{"compound": "amorphous 4:1:1 indium-gallium-zinc oxide", "system": "O atom (neighbours Zn at 1.90 Å (which has 4 O), Zn at 1.94 Å (4 O), In at 2.07 Å (5 O)), undefected host, quenched structure no. 6, broadening width 1 eV, energies corrected to reproduce the experimental peak in ZnO", "method": "r2SCAN with a full core hole", "remark": "not checked against measurements; a learned potential made the glass", "maximum cross-section σ_max of the 1st of 3 O K-edge absorption peaks [Mb]": 0.88, "O K-edge absorption cross section at the 2nd of 3 peaks [Mb]": 0.88, "oxygen K-edge X-ray absorption cross section at peak 3 of 3 [Mb]": 0.47}
{"compound": "low-density a-InGaZnO4 model with ρ = 5.24 g·cm⁻³", "system": "O atom (of a hydroxyl; neighbours Zn at 2.12 Å (which has 4 O), In at 2.29 Å (5 O), In at 2.60 Å (6 O); H at 0.986 Å; 0.99 Å from the defect) at interstitial H (charge +1; as a hydroxyl; nearest metals Zn at 2.6 Å, Zn at 2.6 Å, In at 2.8 Å, In at 2.9 Å and Ga at 3.2 Å), spectral broadening 1 eV, measured ZnO peak used as the energy calibration standard", "method": "r2SCAN with a full core hole", "remark": "not checked against measurements; a learned potential made the glass", "maximum cross-section σ_max of the 1st of 2 O K-edge absorption peaks [Mb]": 1.02, "O K-edge absorption cross section at the 2nd of 2 peaks [Mb]": 1.23}
{"compound": "amorphous ternary oxide containing indium and gallium in a mole ratio of 1 to 2", "system": "O atom (neighbours Ga at 1.85 Å (which has 4 O), Ga at 1.89 Å (4 O), In at 2.45 Å (5 O)), undefected host, quenched structure no. 8, broadening width 1 eV, energies corrected to reproduce the experimental peak in ZnO", "method": "r2SCAN with half a core hole", "remark": "not checked against measurements; a learned potential made the glass", "maximum cross-section σ_max of the 1st of 3 O K-edge absorption peaks [Mb]": 1.01, "O K-edge absorption cross section at the 2nd of 3 peaks [Mb]": 1.17, "oxygen K-edge X-ray absorption cross section at peak 3 of 3 [Mb]": 0.52}
{"compound": "amorphous ternary oxide containing indium and zinc in a mole ratio of 1 to 3", "system": "O atom (neighbours Zn at 1.95 Å (which has 4 O), Zn at 2.01 Å (4 O), Zn at 2.02 Å (4 O), In at 2.28 Å (6 O)), undefected host, quenched structure no. 5, broadening width 1 eV, energies corrected to reproduce the experimental peak in ZnO", "method": "r2SCAN with a full core hole", "remark": "not checked against measurements; a learned potential made the glass", "maximum cross-section σ_max of the 1st of 3 O K-edge absorption peaks [Mb]": 1.12, "O K-edge absorption cross section at the 2nd of 3 peaks [Mb]": 0.66, "oxygen K-edge X-ray absorption cross section at peak 3 of 3 [Mb]": 0.40}
{"compound": "amorphous 1:4:1 indium-gallium-zinc oxide", "system": "O atom (neighbours Ga at 1.79 Å (which has 4 O), Ga at 1.84 Å (5 O), Ga at 2.08 Å (6 O)), undefected host, quenched structure no. 1, broadening width 1 eV, energies corrected to reproduce the experimental peak in ZnO", "method": "LAK with a full core hole on r2SCAN geometries", "remark": "not checked against measurements; a learned potential made the glass", "maximum cross-section σ_max of the 1st of 3 O K-edge absorption peaks [Mb]": 0.98, "O K-edge absorption cross section at the 2nd of 3 peaks [Mb]": 1.00, "oxygen K-edge X-ray absorption cross section at peak 3 of 3 [Mb]": 0.52}
{"compound": "amorphous In-Ga oxide (In:Ga = 3:1)", "system": "O atom (neighbours Ga at 1.88 Å (which has 4 O), Ga at 2.15 Å (6 O), In at 2.18 Å (6 O), In at 2.38 Å (6 O)), defect-free, quenched sample 5, 1 eV broadening, energy scale calibrated to ZnO's measured peak", "method": "r2SCAN with a full core hole", "remark": "not checked against measurements; a learned potential made the glass", "maximum cross-section σ_max of the 1st of 3 O K-edge absorption peaks [Mb]": 1.13, "O K-edge absorption cross section at the 2nd of 3 peaks [Mb]": 0.84, "oxygen K-edge X-ray absorption cross section at peak 3 of 3 [Mb]": 0.65}
{"compound": "amorphous In-Ga-Zn oxide (In:Ga:Zn = 1:1:2)", "system": "O atom (neighbours Zn at 1.90 Å (which has 4 O), Zn at 1.93 Å (4 O), In at 2.14 Å (5 O)), defect-free, quenched sample 5, 1 eV broadening, energy scale calibrated to ZnO's measured peak", "method": "LAK with a full core hole on r2SCAN geometries", "remark": "not checked against measurements; a learned potential made the glass", "maximum cross-section σ_max of the 1st of 2 O K-edge absorption peaks [Mb]": 0.79, "O K-edge absorption cross section at the 2nd of 2 peaks [Mb]": 0.92}
{"compound": "amorphous In-Zn oxide (In:Zn = 2:1)", "system": "O atom (neighbours In at 2.11 Å (which has 5 O), In at 2.16 Å (5 O), In at 2.19 Å (6 O), In at 2.31 Å (6 O); 2.42 Å from the defect) at an O vacancy (charge 0; the missing O was bonded to 4 In; nearest metals In at 2.0 Å, In at 2.0 Å, In at 2.5 Å, In at 2.6 Å and In at 3.3 Å), 1 eV broadening, energy scale calibrated to ZnO's measured peak", "method": "r2SCAN with half a core hole", "remark": "not checked against measurements; a learned potential made the glass; it may ionize in a larger cell; includes a lasting rearrangement of the glass", "maximum cross-section σ_max of the 1st of 3 O K-edge absorption peaks [Mb]": 0.98, "O K-edge absorption cross section at the 2nd of 3 peaks [Mb]": 0.76, "oxygen K-edge X-ray absorption cross section at peak 3 of 3 [Mb]": 1.03}
{"compound": "amorphous ternary oxide containing gallium and zinc in a mole ratio of 1 to 5", "system": "O atom (neighbours Zn at 1.96 Å (which has 4 O), Zn at 1.97 Å (4 O), Zn at 2.02 Å (4 O), Zn at 2.07 Å (4 O)), undefected host, quenched structure no. 4, broadening width 1 eV, energies corrected to reproduce the experimental peak in ZnO", "method": "r2SCAN with a full core hole", "remark": "not checked against measurements; a learned potential made the glass", "maximum cross-section σ_max of the 1st of 2 O K-edge absorption peaks [Mb]": 1.14, "O K-edge absorption cross section at the 2nd of 2 peaks [Mb]": 0.40}
{"compound": "amorphous ternary oxide containing gallium and zinc in a mole ratio of 1 to 2", "system": "mean spectrum of 56 random O atoms, pristine, broadened by 1 eV, energies aligned to the experimental peak of ZnO", "method": "r2SCAN with a full core hole", "remark": "not checked against measurements; a learned potential made the glass", "cross-section at the top of the only O K-edge NEXAFS peak [Mb]": 1.07}
{"compound": "amorphous 1:3:2 indium-gallium-zinc oxide", "system": "O atom (neighbours Ga at 1.86 Å (which has 4 O), Ga at 2.04 Å (5 O), Zn at 2.14 Å (5 O), In at 2.41 Å (6 O); 2.33 Å from the defect) at an O vacancy (charge +2; the missing O was bonded to 2 Ga and 1 Zn; nearest metals Ga at 2.0 Å, Zn at 2.2 Å, Ga at 2.2 Å, Ga at 2.9 Å and Ga at 2.9 Å), spectral broadening 1 eV, measured ZnO peak used as the energy calibration standard", "method": "LAK with a full core hole on r2SCAN geometries", "remark": "not checked against measurements; a learned potential made the glass", "maximum cross-section σ_max of the 1st of 2 O K-edge absorption peaks [Mb]": 1.22, "O K-edge absorption cross section at the 2nd of 2 peaks [Mb]": 0.68}
{"compound": "amorphous In-Ga oxide (In:Ga = 2:1)", "system": "O atom (neighbours Ga at 1.98 Å (which has 5 O), In at 2.08 Å (5 O), In at 2.16 Å (6 O)), defect-free, quenched sample 4, 1 eV broadening, energy scale calibrated to ZnO's measured peak", "method": "r2SCAN with half a core hole", "remark": "not checked against measurements; a learned potential made the glass", "maximum cross-section σ_max of the 1st of 2 O K-edge absorption peaks [Mb]": 1.04, "O K-edge absorption cross section at the 2nd of 2 peaks [Mb]": 1.12}
{"compound": "amorphous In-Ga-Zn oxide (In:Ga:Zn = 2:1:2)", "system": "O atom (neighbours Zn at 1.95 Å (which has 4 O), Zn at 2.00 Å (4 O), Zn at 2.03 Å (5 O), In at 2.10 Å (5 O)), defect-free, quenched sample 5, 1 eV broadening, energy scale calibrated to ZnO's measured peak", "method": "r2SCAN with a full core hole", "remark": "not checked against measurements; a learned potential made the glass", "maximum cross-section σ_max of the 1st of 2 O K-edge absorption peaks [Mb]": 0.94, "O K-edge absorption cross section at the 2nd of 2 peaks [Mb]": 0.68}
{"compound": "amorphous ternary oxide containing indium and zinc in a mole ratio of 5 to 1", "system": "O atom (neighbours Zn at 1.98 Å (which has 4 O), In at 2.14 Å (5 O), In at 2.15 Å (6 O), In at 2.39 Å (5 O)), undefected host, quenched structure no. 3, broadening width 1 eV, energies corrected to reproduce the experimental peak in ZnO", "method": "r2SCAN with half a core hole", "remark": "not checked against measurements; a learned potential made the glass", "maximum cross-section σ_max of the 1st of 4 O K-edge absorption peaks [Mb]": 0.89, "O K-edge absorption cross section at the 2nd of 4 peaks [Mb]": 0.99, "oxygen K-edge X-ray absorption cross section at peak 3 of 4 [Mb]": 0.87, "maximum cross-section of the 4th of 4 peaks in the O K-edge absorption spectrum [Mb]": 0.57}
{"compound": "amorphous 2:1:3 indium-gallium-zinc oxide", "system": "O atom (neighbours Ga at 1.89 Å (which has 5 O), Zn at 1.96 Å (4 O), Zn at 2.02 Å (4 O)), undefected host, quenched structure no. 1, broadening width 1 eV, energies corrected to reproduce the experimental peak in ZnO", "method": "r2SCAN with a full core hole", "remark": "not checked against measurements; a learned potential made the glass", "maximum cross-section σ_max of the 1st of 2 O K-edge absorption peaks [Mb]": 1.24, "O K-edge absorption cross section at the 2nd of 2 peaks [Mb]": 0.41}
{"compound": "amorphous In-Zn oxide (In:Zn = 1:5)", "system": "O atom (neighbours Zn at 1.91 Å (which has 4 O), Zn at 1.92 Å (4 O), Zn at 2.10 Å (5 O), In at 2.18 Å (6 O)), defect-free, quenched sample 4, 1 eV broadening, energy scale calibrated to ZnO's measured peak", "method": "r2SCAN with half a core hole", "remark": "not checked against measurements; a learned potential made the glass", "maximum cross-section σ_max of the 1st of 3 O K-edge absorption peaks [Mb]": 1.17, "O K-edge absorption cross section at the 2nd of 3 peaks [Mb]": 0.64, "oxygen K-edge X-ray absorption cross section at peak 3 of 3 [Mb]": 0.62}